When In6Te2Se7 (Cm) is calculated with HSE, the calculated band-gap energy is 1.39 eV. When CdKSb (P6$_{3}$/mmc, No. 194) (temperature: 600) is calculated with self-consistent phonons (a learned potential corrected by r2SCAN, on DFT's structure as the potential relaxed it when warm), the dynamical stabilization temperature (SCPH, r2SCAN-corrected potential) is 0.0 K and the σ^A (600 K, SCPH, r2SCAN-corrected MLIP, no zero-point motion) is 0.36.